Computed values

[r²SCAN shifted to the HSE06 gap] Sr3SbBO3 in P63/mmc: onset of direct absorption at 1 per μm = 3.02 eV, calculated onset above band gap = 0.10 eV, onset of direct absorption at 10 per μm = 3.19 eV, direct absorption at 589 nm = 0.00 per μm, efficiency of an ideal solar cell 0.5 μm thick by direct absorption = 4.1 %